Simulation summary

According to r2SCAN+rVV10, the 6-cation-layer free-standing (001) slab of C2/m θ-Al$_{2}$O$_{3}$ (11.8 × 2.9 × 5.6 Å cell setting, 2×1 lateral supercell, uptake of 1 NH$_{3}$ per 34 Å² of each surface) (remark: not checked against measurements) has a surface excess stress parallel to the cell edge of length 5.81 Å (positive values indicate tension) of 2.59 N/m, a surface stress f$_{⊥}$ (perpendicular to the 5.81 Å cell edge, positive for tension) of -2.52 N/m and a magnitude of the surface shear stress along the 5.81 Å cell edge of 0.02 N/m. According to scalar-relativistic MP2, a free pair of neutral beryllium and cesium atoms (lowest-energy state found, zero impact parameter, as a function of c.m. collision energy) (remark: not checked against measurements) has a distance of closest approach at 1 eV of 2.550 Å, a distance of closest approach at 3 eV of 2.053 Å, a distance of closest approach at 10 eV of 1.534 Å, a distance of closest approach at 30 eV of 1.207 Å, a distance of closest approach at 100 eV of 0.864 Å and a distance of closest approach at 300 eV of 0.608 Å. According to HSE06 on r2SCAN geometries, an O atom (bonded to 1 In and 2 Ga at 1.81 to 2.16 Å) in non-crystalline In-Ga oxide of metal composition In:Ga = 1:1 (defect-free, melt-quenched sample 3) (remark: such values missed their lab check; a learned potential made the glass) has a ¹⁷O C_Q of 4.46 MHz. At the self-consistent HSE06 on r2SCAN+rVV10 geometries level, a shorted capacitor of polar (Pca21) ZrO2 (001) between N-ended MoN(0001) electrodes (8 cation planes thick, NiAs-type MoN strained to fit the film, abrupt single-domain model, polarization counted from cubic fluorite) (remark: not checked against measurements; the electrode is strained by up to 7.6%; an electrode reconstructed; a hybrid is unreliable in the metal) shows an E$_{z}$ in the film (+z along the out-of-plane polarization) of 10.2 MV/cm. According to r2SCAN ΔSCF, a pair made of fluorine substituting for oxygen and an interstitial fluorine atom in monoclinic indium gallium zinc oxide InGaZnO$_{4}$ in P2/m, #10 (Ga and Zn ordered in rows, charge 0, on the O site with 2 Ga at 1.89 to 1.90 Å and 2 Zn at 1.99 to 2.34 Å, atom: Ga with 4 O at 1.89 to 2.11 Å and 2 F at 1.90 to 1.98 Å, 1.9 Å from the defect) (remark: such values missed their lab check, which had only other elements) has a Ga 2p core-level shift relative to the perfect crystal of 0.00 eV, a Ga 2p initial-state CLS vs. defect-free bulk of -0.17 eV and a final-state term of the Ga 2p CLS (referenced to the defect-free bulk) of 0.17 eV. According to r2SCAN-D4//ωB97X-D3(BJ), an intermediate of the gas-phase ligand exchange MoO2Br2 + Al(N(CH3)2)3 → MoO2(N(CH3)2)Br + Al(N(CH3)2)2Br (spin singlet, original and newly formed bonds coexisting) (remark: not checked against measurements) has a 298 K enthalpy referenced to the isolated reactants of -120.4 kJ/mol. According to scalar-relativistic r2SCAN, a free pair of neutral lithium and zinc atoms (ΔE = E$_{pair}$ − ΣE_atom, lowest electronic state identified) (remark: not checked against measurements) has an interatomic potential energy U(r) at r = 1.3 Å of 6.848 eV, an interatomic potential energy U(r) at r = 1.4 Å of 5.016 eV, an interatomic potential energy U(r) at r = 1.5 Å of 3.679 eV, an interatomic potential energy U(r) at r = 1.6 Å of 2.697 eV, an interatomic potential energy U(r) at r = 1.8 Å of 1.459 eV and an interatomic potential energy U(r) at r = 2 Å of 0.644 eV. According to scalar-relativistic CCSD(T), an isolated pair of neutral He and Rh atoms (lowest electronic state found, relative to the separate atoms) (remark: not checked against measurements) has an interatomic potential energy U(r) at r = 0.3 Å of 799.7 eV, an interatomic potential energy U(r) at r = 0.35 Å of 557.6 eV, an interatomic potential energy U(r) at r = 0.4 Å of 393.7 eV, an interatomic potential energy U(r) at r = 0.45 Å of 281.7 eV, an interatomic potential energy U(r) at r = 0.5 Å of 204.7 eV and an interatomic potential energy U(r) at r = 0.6 Å of 113.0 eV. According to PBEsol + Boltzmann transport with a constant relaxation time, orthorhombic SrPdCd$_{2}$ intermetallic in Cmcm, #63 (r2SCAN-relaxed structure, a < c < b) (remark: the same calculation in r2SCAN missed its lab check on Hall coefficients for a constant mean free path; the mean Hall coefficient's sign depends on the scattering that is assumed; so anisotropic that a polycrystal's value can lie far from the mean) has a weak-field ordinary Hall coefficient at 295 K with the magnetic field along the a axis of -1.35 ×10⁻¹⁰ m³/C, an ordinary Hall coefficient R$_{0}$ at 295 K in a weak field parallel to b (negative for electron-like carriers) of 1.33 ×10⁻¹⁰ m³/C, a R$_{H}$ (ordinary, B → 0, B ∥ c, T = 295 K, negative if electron-like) of 1.32 ×10⁻¹⁰ m³/C and an orientationally averaged weak-field ordinary Hall coefficient at 295 K of 0.435 ×10⁻¹⁰ m³/C. At the r2SCAN+rVV10 + SOC level, a single O atom adsorbed on free-standing puckered SnSe monolayer (remark: the same atoms are lower as another defect; one charge is never the lowest in HSE06 (negative U); an unsure charge correction; such values missed their lab check) shows a double acceptor level (-/2-) above E$_{v}$ of 0.53 eV, a double acceptor level (-/2-) below E$_{c}$ of 0.77 eV and a (-1/-2) charge transition level relative to the vacuum level of -4.11 eV. According to r2SCAN-D4/SMD//B3LYP-D4, the aqueous cleavage of the Sc-O bond of Sc(OH)2(H2O)-OSc(OH)2(H2O) (a cluster model of Sc2O3) by H2O2 (keeping its O-O bond) (3 further explicit waters, etchant at 1 mol/L, a path on which the metal first binds the new group) (remark: this method missed its lab check; the metal has fewer neighbors than in many solids, so may react far more easily than its film; the metal may hold too few waters; ωB97M-V's barriers on metals are below measured ones; forms with a further bridge, which can be much lower, were left out) has a largest free energy barrier at 25 °C measured from the reactants or any preceding minimum of 38.8 kJ/mol and a log10(k$_{Eyring}$/s⁻¹) per bond at 25 °C with 1 mol/L etchant of 6.0. According to r2SCAN with HSE06 band edges, Ru on Ti's site in tetragonal BaTiO3 in P4mm (in the growth that favours it most, with chemical potentials relative to the elements of -1.98 eV for Ru and -8.73 eV for Ti) (remark: the perfect host is probably unstable at 0 K; not checked against measurements) has an E$_{f}$(q = -2, E$_{F}$ = E$_{VBM}$) of 4.72 eV and a defect formation enthalpy with the Fermi energy at midgap of -0.32 eV. At the RPBE//r2SCAN+rVV10 level, the etch step *ReO + *O → ReO2(g) (the Re is an adatom, and takes O from the terrace) on Re(0001) with 3.8 O per nm² on its terrace (1.05 nm² cell) (remark: not checked against measurements; the open-shell product is less sure) shows a reaction energy including product desorption of 4.31 eV, a desorption energy (E$_{des}$) of the gas-phase product of 4.04 eV and a desorption energy of the gas-phase product from its most stable adsorbed configuration found of 4.55 eV. At the r2SCAN level, the fluorine-on-oxygen substitutional defect in amorphous indium-gallium-zinc oxide (In:Ga:Zn molar ratio of 1:4:1) (remark: a learned potential made the glass; not checked against measurements; some of its traps are shallow in r2SCAN, and may ionise in a larger cell) shows a σ[ε(+1/-1)], site-to-site of 0.23 eV. According to optB88-vdW//rev-vdW-DF2, the reaction Al(CH3CH(CH2)CH3)3Cl* + TiCpCl2* → Al(CH3CH(CH2)CH3)2Cl* + Ti(CH3CH(CH2)CH3)CpCl2* on Al-terminated Al3Ti(110) (remark: this method puts whole depositions too far uphill) has a Δ$_{r}$E for separately adsorbed species of 0.61 eV. At the rev-vdW-DF2//PBE0-D3(BJ) level, the gas-phase reaction SiI2(CH3)2 → SiI2CH3 + CH3 (remark: not checked against measurements) shows a Δ$_{r}$H(298 K) of 346.1 kJ/mol. At the DLPNO-CCSD(T)/CBS//B3LYP-D4 plus ωB97M-V/SMD solvation level, the aqueous oxidation of the Si-Si bond of Si(SiH3)F2-SiH3 (a cluster model of silicon) by peracetic acid (3 further explicit waters, etchant at 1 mol/L, multistep oxidation) (remark: this method missed its lab check) shows a largest free energy barrier at 25 °C measured from the reactants or any preceding minimum of 60.0 kJ/mol and a log10(k$_{Eyring}$/s⁻¹) per bond at 25 °C with 1 mol/L etchant of 2.3. At the r2SCAN + T-matrix and Boltzmann transport level, an interstitial hydrogen atom in 4H-SiC (4H structure, charge state +1, defect density 1e20 cm^-3, 300 K, BTE-RTA, electron-phonon scattering not included) (remark: this method missed its lab check on dopants that give free carriers; the defect's scattering is probably a little low; rough, as an atom is too loosely held to be harmonic) shows a frequency up to which the spectral thermal conductivity integrates to 50% of κ$_{lat}$ of 3.4 THz and a MFP below which phonons contribute 50% of the lattice thermal conductivity of 650 nm. At the r2SCAN+rVV10 level, the reaction [C6H6N]* + MoCl5 → Cl* + [C6H6N]MoCl4 at a full inhibitor layer of aniline (bound by aniline + OH* → C6H6N* + H2O; 2.7 per nm²) on amorphous TiO2 with 4.1 OH per nm² (1.46 nm² cell) (remark: not checked against measurements; one patch of a glass that a learned potential made) shows a net reaction energy with reactants and products at infinite separation of -0.65 eV. At the r2SCAN level, a pair made of a hafnium monovacancy and an interstitial hydrogen atom in monoclinic hafnium zirconium oxide HfZrO$_{4}$ in Pc, #7 (defect with net charge -3 in the polar orthorhombic polymorph, (001) planes occupied alternately by hafnium and zirconium) (remark: such values missed their lab check) shows an O 1s binding energy shift relative to defect-free bulk in the initial-state approximation (single atom 2.9 Å from the defect centre) of -1.01 eV, an O 1s binding energy shift relative to defect-free bulk in the initial-state approximation (single atom 3.1 Å from the defect centre) of -0.40 eV, an O 1s binding energy shift relative to defect-free bulk in the initial-state approximation (single atom 3.3 Å from the defect centre) of -0.40 eV, an O 1s binding energy shift relative to defect-free bulk in the initial-state approximation (single atom 3.4 Å from the defect centre) of -0.32 eV and an O 1s binding energy shift relative to defect-free bulk in the initial-state approximation (single atom 3.7 Å from the defect centre) of -0.40 eV. At the r2SCAN level, heavily doped Si (Fd-3m) with N substituting for 0.781% of the host atoms (3.9×10²⁰ cm⁻³) (ordered doping, neutral 3m-symmetry centers, lattice parameters constrained to undoped r2SCAN values, excluding spin-orbit coupling) (remark: not checked against measurements; another form is close in energy, and other methods may prefer it) shows a total moment μ$_{tot}$ per dopant of 1 μ_B, a local magnetic moment of N of 0.06 μ_B and a mag. moment on the atoms bonded to N of 0.23 μ_B. At the ωB97M(2)//PBE0-D3(BJ) level, the gas-phase reaction TaCl5(PH3) → TaCl5 + PH3 (remark: not checked against measurements) shows an enthalpy of bond dissociation at 298 K of 64.6 kJ/mol. According to r2SCAN-D4//ωB97X-D3(BJ), the gas-phase dissociation HfH2 → HfH + H (remark: not checked against measurements) has a ΔE$_{diss}$(0 K) of 2.98 eV. According to LAK on r2SCAN geometries, an In atom (bonded to 5 O at 2.05 to 2.34 Å) in non-crystalline In-Zn oxide of metal composition In:Zn = 1:1 (defect-free, melt-quenched sample 1) (remark: such values missed their lab check, which had only other elements; a learned potential made the glass) has a ¹¹⁵In quadrupole coupling C_Q (eQV_zz/h) of -283 MHz. According to r2SCAN, GaN (P63mc) with Ge on 2.78% of the Ga sites (1.2×10²¹ cm⁻³) (periodic array of neutral dopants, at the undoped r2SCAN lattice, no spin-orbit coupling) (remark: not checked against measurements) has a height of the Fermi level above the conduction band bottom in the undoped crystal with the same free-electron density and a uniform neutralising background of 1.343 eV. According to PBEsol + dilute-defect thermodynamics with r2SCAN vibrations, Ti on Si's site paired with interstitial Si in TiSi2 in Cmcm (lowest such form found) (remark: not checked against measurements) has a log10 of the equilibrium defect concentration per lattice site at 400 °C in the stoichiometric crystal of -39.4, a log10 c$_{eq}$ (per lattice site) at 400 °C, Si-rich by 0.2 at.% of -44.8 and a log10 c$_{eq}$ (per lattice site) at 400 °C, Ti-rich by 0.2 at.% of -31.0. At the r2SCAN level, an atom of phosphorus in place of silicon at the coincidence boundary between the Si-terminated (111) face of CoSi$_{2}$ and (0001)-oriented β-Si$_{3}$N$_{4}$ (most compressed Si site, solute density 1/0.49 nm⁻², coincidence cell 4:1, twist 0°, ε(Si$_{3}$N$_{4}$) = -1.2%, -1.2%) (remark: not checked against measurements; an idealized interface, with no sites tried inside the Si3N4) shows an E$_{seg}$ vs. substitutional solute in bulk CoSi$_{2}$ (E$_{seg}$ < 0: segregation favored) of 0.45 eV. According to ωB97M-V//r2SCAN+rVV10 with a CCSD(T) cluster correction, the etch step (*O)2Si(OH)2 + HCl(g) → (*O)2SiCl(OH) + H2O(g) (HCl replacing OH) on α-quartz SiO$_{2}$(0001) with 9.7 geminal OH groups per nm² (1.44 nm² surface cell) (remark: not checked against measurements) has an E$_{ads}$ before reaction (negative = bound) of -0.18 eV, a reaction energy ΔE = E(separated products) − E(separated reactants) of 0.52 eV, an energy of the adsorbed product state with respect to the separated reactants of 0.09 eV and a desorption energy (E$_{des}$) of the gas-phase product of 0.43 eV. According to CCSD(T)//ωB97X-D3(BJ), the gas-phase ion-pair formation e⁻ + TiCl(OH)3 → TiCl(OH)2⁺ + OH⁻ + e⁻ (remark: not checked against measurements; some of this molecule's thresholds have a large triples correction) has an E$_{th}$ (thermochemical, 0 K) of 10.69 eV. At the PBEsol + Landauer transport level, Ag at the Σ9 symmetric tilt GB in bcc Mo with boundary plane (114) and tilt axis [1-10] (Mo-site substitution, solute areal density 1.19 nm⁻²) (remark: the same calculation in r2SCAN missed its lab check on pure metals' clean boundaries; may not be converged) shows a solute-induced increase in specific grain boundary resistance of 0.028 fΩ m², an areal resistance of 0.867 fΩ m², an average electron reflection coefficient of 52.4 % and a conductance per area from the Landauer formula of 0.6044 ×10¹⁵ S/m². According to r2SCAN ΔSCF, a pair made of carbon substituting for nitrogen and an aluminum monovacancy in wurtzite AlN in P6$_{3}$mc, #186 (charge -2, atom: N with 3 Al at 1.80 to 1.82 Å, 2.1 Å from the defect) (remark: such values missed their lab check) has a N 1s core-level shift relative to the perfect crystal of -2.59 eV, a N 1s initial-state CLS vs. defect-free bulk of -2.19 eV and a final-state term of the N 1s CLS (referenced to the defect-free bulk) of -0.40 eV. At the harmonic transition-state theory on optB88-vdW//rev-vdW-DF2 level, the reaction NH* → H* + N* on Al/Co-terminated CoAl(110) (remark: the same calculation in rev-vdW-DF2 missed its lab check on barriers) shows a log10(k$_{1}$/s⁻¹), forward step, T = 200 °C of -0.2, a log10(k$_{1}$/s⁻¹), forward step, T = 300 °C of 2.2, a log10(k$_{1}$/s⁻¹), forward step, T = 400 °C of 4.0 and a log10 of the backward rate constant in site⁻¹ s⁻¹ at 300 °C and unit coverages of -0.1.